Simulation summary

TaRh4 (I4/mmm, #139)
functional: HISS
volume: 14 Å³ per atom

Cr3GeC (Cmcm, #63), Si replacing Ge (SiGe), 1/6 substitution
functional: DFT (LDA)
remark: doubtful
net spin moment of the cell: 5.407 μB